Computed values

formula & symmetry & method & interband part of Im ε(ω) at a photon energy of 3 eV & interband part of Im ε(ω) at a photon energy of 5 eV \\
\hline
PtSn$_{2}$Bi$_{2}$Se$_{2}$ & C2/m & r2SCAN+rVV10 & 18 & 6.5 \\